Simulation summary

The reaction Ta-N + H2 → Ta-H + H-N of one molecule with one Ta-N bond in amorphous-phase Ta3N5 (at one 2.18 Å bond picked as typical, with the attacked Ta bonded to 6 N, and the leaving N to 3 Ta at angles of 92° and 95° to the bond, before the molecule comes) was studied in r2SCAN+rVV10 (remark: a learned potential made the glass), where its Bader effective charge of the Ta being attacked equals 2.54 e and its AIM charge on the departing nitrogen atom equals -1.46 e.